Calculations on P substituting for As (P$_{\mathrm{As}}$) in BaMgAsF (space group P4/nmm) (substitution level 1/8) with HSE06 yield a computed largest spacing between adjacent energy levels near the Fermi level of 2.253 eV and a computed electronic gap between occupied and empty levels of 2.253 eV. With HSE06, we obtain for neutral Zr on the Hf site (Zr$_{\mathrm{Hf}}$) in HfZrGe$_2$O$_8$ (space group Pm) (supercell size: 48 atoms) a computed largest spacing between adjacent energy levels near the Fermi level of 3.902 eV and a computed electronic gap between occupied and empty levels of 3.902 eV. With HSE06, we obtain for Cl substituting for Se (next to 3 Cd and 1 Zn) in MgCd2Zn3Se6 (space group Cm) (5.56% Cl) a computed largest spacing between adjacent energy levels near the Fermi level of 1.968 eV and a computed electronic gap between occupied and empty levels of 0.000 eV. Calculations on a neutral Bi vacancy (V$_{\mathrm{Bi}}$) in Cs$_2$BiCl$_5$ (space group I4mm) (supercell size: 32 atoms) with HSE06 yield a computed largest spacing between adjacent energy levels near the Fermi level of 1.808 eV, a computed electronic gap between occupied and empty levels of 1.580 eV, a total spin magnetic moment of the cell of 1 μB and a largest on-site spin moment of 0.289 μB.